DFT results

At the DFT-HSE06 level, the Ta_Zr–Sc_Zr pair in monoclinic zirconium(IV) oxide (charge -1, spin 1/2, about C1 symmetry, nucleus: Ta with 7 O at 2.02 to 2.24 Å, part of the defect and with the most spin) (remark: transition-metal guests' couplings missed their lab check; much of the isotropic part may be the PAW potential's error; the PAW potential made test molecules' isotropic parts too large; the orbital term is left out, and may be large; the isotropic part lacks core polarization; in a test radical the isotropic part was over 25% off the all-electron value) shows a smallest-magnitude principal value of the ¹⁸¹Ta hyperfine coupling tensor of -298 MHz, an intermediate-magnitude principal value of the ¹⁸¹Ta hyperfine coupling tensor of -452 MHz and a ¹⁸¹Ta hyperfine tensor principal value of largest magnitude of -560 MHz.